Computed values

[PBEsol] beta-PbO2 (100), thickness t = 7.5 Å: surface energy = 0.83 J/m2
[WC] Cs3HSe2O8 phase III, P_O (site 2 of 3), P doping level: 12.5%: net spin moment of the cell = 1 μB, largest spin moment on one atom = 0.741 μB
[r2SCAN] Ca4Cu3NiSi8 in C2/m: energy of formation = -0.36 eV/atom
[SevenNet-0 (machine-learned potential)] Hf2S3 in R-3: volume = 20.4 Å³/atom
[LDA] 4H-GaSe, Al_Se (site 3 of 4), 1/24 substitution (remark: doubtful: the moment doesn't fit the electron count, so bands are partly filled on this k-mesh): net spin moment of the cell = 0.749 μB, largest spin moment on one atom = 0.200 μB
[r2SCAN] In1 Ni3 in #194, Ta_In, 1/6 substitution: lattice constant a = 5.250 Å, lattice constant c = 4.187 Å, mean distance from the doped site to its 12 nearest neighbours = 2.587 Å, change in volume per atom = -1.313 %
[r2SCAN] Pt2Ge in P31m, Pb substituting for Pt (11-fold site), 1 in 18: substitution energy = 1.48 eV
[r2SCAN] Mg2SiO4 in Fd-3m, Rh substituting for Mg, 1 in 8: substitution energy = 5.90 eV
[r2SCAN] B4 Hf1 Mo1 Nb2 in #12: density of states within about 0.4 eV of the Fermi level = 0.244 states/eV per atom
[r2SCAN] Sr4SnO6 in R-3c: energy of formation = -2.77 eV/atom
[PBEsol] Fe4 Mo1 (110) in #87, thickness t = 4.5 Å: net moment = 1.90 μB/atom
[r2SCAN] Mn1 Pd3 Pt4 in #12, Fe_Pd (next to 4 Mn and 8 Pt), 1/12 substitution: substitution energy = -0.52 eV
[r2SCAN] Ba1 O8 P2 Ti1 in #147: hole mass (harmonic mean over directions) = 2.845 m_e, median energy of the optical transitions = 9.849 eV
[PBEsol] Hf1 N2 Zr1 (100) in #59, thickness t = 14.1 Å: work function = 3.86 eV
[r2SCAN+D3(BJ)] LiZnCl3 in Cmc21: lattice constant a = 3.665 Å, lattice constant b = 19.13 Å, lattice constant c = 6.089 Å, density = 2.780 g/cm³, mean distance to the nearest neighbour = 2.290 Å, mean spacing of the layers = 9.564 Å
[r2SCAN] Au1 Pt3 Sb8 in #148, Si_Sb (next to 1 Au, 2 Pt and 1 Sb), 1/16 substitution: lattice constant a = 9.215 Å, lattice constant c = 11.27 Å, mean distance from the doped site to its 4 nearest neighbours = 2.578 Å, change in volume per atom = -2.032 %
[PBEsol] Al1 Ga1 Ni14 in #123, neutral v_Ni (site 4 of 5), supercell size: 32 atoms, reference: pure elements: defect formation energy = 1.84 eV
[BEEF-vdW] Bi1 In1 Ti6 in #200, neutral Ti_In, supercell size: 32 atoms, reference: pure elements (remark: doubtful: it includes the strain energy of another functional's geometry): defect formation energy = 0.08 eV
[HSE06] In2 O6 Sn1 Sr1 in #146, neutral v_In (site 2 of 2), supercell of 40 atoms: calculated widest gap near the Fermi level = 2.123 eV, calculated gap between filled and empty levels = 0.374 eV, net spin moment of the cell = 3 μB, largest spin moment on one atom = 0.392 μB
[HSE06] As2 Ba1 Na4 in #166, neutral v_Na (11-fold site), supercell size: 28 atoms, reference: pure elements (remark: doubtful: it includes the strain energy of another functional's geometry): defect formation energy = 1.30 eV
[PBEsol] C1 Na2 S3 in #15, neutral S_C, supercell size: 36 atoms, reference: pure elements: defect formation energy = -0.33 eV
[AM05] Al5 P2 Sb3 in #119, Si_P, 1/10 substitution: calculated widest gap near the Fermi level = 0.734 eV, calculated gap between filled and empty levels = 0.000 eV
[HSE06] Au4 Pd1 Y1 in #160, Zn_Au (6-fold site), 1/16 substitution: density of states within about 0.4 eV of the Fermi level = 0.363 states/eV per atom
[HSE06] C5 Hf1 Nb1 Ti3 in #160: density of states within about 0.4 eV of the Fermi level = 0.164 states/eV per atom